ordered Ba0.875Ca0.125ZrO3 (Pm-3m) was studied in GGA-PBE, where its average volume per atom equals 15.0 Å³ per atom.